{"compound": "lithium gold hydride LiAuH2", "space_group": "R-3m, no. 166", "system": "(10-10) face, d_slab = 9.1 Å", "method": "DFT (LDA)", "electron affinity (EA) [eV]": 4.34}
{"compound": "Ba-Y-Pd-Ga compound BaYPd2Ga2", "space_group": "P-3m1, no. 164", "system": "(11-20) face, d_slab = 4.5 Å", "method": "r2SCAN+SOC", "remark": "doubtful: it includes the strain energy of another functional's geometry", "surface energy σ [J/m²]": 1.00}
{"compound": "lithium persulfide (LiS)", "space_group": "Fmmm, no. 69", "method": "hybrid DFT (HSE06)", "CBM effective mass [m₀]": 0.54}
{"compound": "Ag2HgSnSe2Te2", "space_group": "C2", "method": "DFT (LDA)", "theoretical electronic gap between occupied and empty levels [eV]": 0.030}
{"compound": "GeSeTe", "space_group": "P21/m, no. 11", "experiment": "GeSeTe (α): density 5.6 g/cm³", "method": "r2SCAN+rVV10", "lattice constant a [Å]": 6.126, "b lattice parameter [Å]": 3.897, "unit-cell parameter c [Å]": 6.971, "density [g/cm^3]": 5.745, "mean distance to the closest neighbouring atom [Å]": 2.642, "∠(a, c) of the conventional cell [degrees]": 104.1}
{"compound": "SnTe", "space_group": "P63/mmc", "system": "(11-20) surface, 10.8 Å film", "experiment": "SnTe (Fm-3m): work function 5.1 eV (8e+20 carriers per cm³, p-type, from Al-Al2O3-SnTe junction, tunnelling)", "method": "mBEEF", "E_vac − EF [eV]": 4.32}
{"compound": "germanium(IV) sulfide (GeS2)", "space_group": "Fdd2, no. 43", "system": "C_S (site 1 of 3), 1 in every 24 substituted", "method": "DFT (PBEsol)", "M_tot per cell [Bohr magnetons]": 2, "largest on-site spin moment [Bohr magnetons]": 1.021}
{"compound": "Ti2SnO6", "space_group": "P-31m", "system": "(10-11) surface, 12.4 Å film", "method": "hybrid DFT (HSE06)", "mean distance to the closest neighbouring atom [Å]": 1.880, "film thickness t from the outermost nuclear positions [Å]": 11.67, "minimum distance between any two atoms [Å]": 1.761}
{"compound": "FeB-type LaSi", "space_group": "Pnma", "system": "(001) surface, 6.0 Å film", "method": "DFT (PBEsol)", "density of states within about 0.2 eV of the Fermi energy [states/eV per atom]": 0.849}
{"compound": "uranium copper germanide U3Cu4Ge4", "space_group": "C2/m, no. 12", "system": "As_Ge (6-fold site), 1 in every 12 substituted", "method": "PBEsol+SOC", "density of states within about 0.4 eV of the Fermi energy [states/eV per atom]": 1.489, "M_tot per cell [Bohr magnetons]": 18.96, "largest on-site spin moment [Bohr magnetons]": 1.908, "maximum on-site orbital magnetic moment (absolute value) [Bohr magnetons]": 2.348}
{"compound": "Rh-Co-Ni compound RhCo2Ni", "space_group": "I4/mmm, no. 139", "method": "DFT (LDA)", "theoretical Eg [eV]": 0.00}
{"compound": "sodium silver iodide Na4AgI5", "space_group": "R-3m, no. 166", "system": "K_Na (site 1 of 2), 1 in every 16 substituted", "method": "hybrid DFT (HSE06)", "theoretical largest eigenvalue gap in the neighborhood of the Fermi level [eV]": 3.700, "theoretical electronic gap between occupied and empty levels [eV]": 3.700}
{"compound": "Cs3KNa2P3H3", "space_group": "R3, no. 146", "method": "PET-MAD-S 1.6+D3(BJ) (machine-learned potential)", "cell volume per atom [Å³/atom]": 27.4}
{"compound": "In3AlAs2Sb2", "space_group": "R3m, no. 160", "system": "Ga_In (next to 1 As and 3 Sb), 1 in every 12 substituted", "method": "hybrid DFT (HSE06)", "remark": "doubtful: it includes the strain energy of another functional's geometry", "ΔE_sub [eV]": -0.26}
{"compound": "ZnO", "space_group": "F-43m", "system": "Ru substituting for Zn, 1 in 16", "experiment": "undoped ZnO (zinc blende, F-43m): band gap 3.27 eV", "method": "DFT (r2SCAN)", "remark": "doubtful: the moment doesn't fit the electron count, so bands are partly filled on this k-mesh", "theoretical largest eigenvalue gap in the neighborhood of the Fermi level [eV]": 0.598, "theoretical electronic gap between occupied and empty levels [eV]": 0.000}
{"compound": "Ru-Pt-Al compound Ru3PtAl4", "space_group": "R-3m, no. 166", "system": "(11-20) face, d_slab = 6.3 Å", "method": "r2SCAN+SOC", "theoretical Eg [eV]": 0.00}